Crystal & Space group & System & Theory & Ionization potential [eV] \\
\hline
MgCd$_2$STe$_2$ & Imm2 & (010) face, 13.2 Å film & TM & 5.53 \\
NaAuC$_2$ & P4/mmm & (110) face, 10.5 Å film & GGA-PBEsol & 5.46 \\